DFT results

r2SCAN gives PbAlTeO₆ in P3̄1c a cell volume per atom of 12.4 Å³/atom. r2SCAN gives Ca₃La₂Au₄ intermetallic in P2₁/c a cell volume per atom of 26.9 Å³/atom. r2SCAN+rVV10 predicts that the yttrium ruthenium telluride Y₄RuTe₃ in Cmmm has a cell volume per atom of 28.2 Å³/atom. r2SCAN predicts that LaCu₂Zn₅ intermetallic in Immm has a cell volume per atom of 16.8 Å³/atom. r2SCAN predicts that Mg₂Ag₃Zn intermetallic in Cmmm has a cell volume per atom of 17.1 Å³/atom. r2SCAN+U gives Na₂NiZr(P₂O₇)₂ in P1 a cell volume per atom of 12.0 Å³/atom. r2SCAN+rVV10 gives the calcium lanthanum selenide CaLa₆Se₈ in Fm3̄m a cell volume per atom of 29.6 Å³/atom. r2SCAN+rVV10 gives BaMnSn2Se4 in Cmcm a cell volume per atom of 28.3 Å³/atom.